Task: estimate the r2SCAN meta-GGA result for Cs2LiLa(BO3)2 in Pbcm.
Answer: bulk modulus B 55 GPa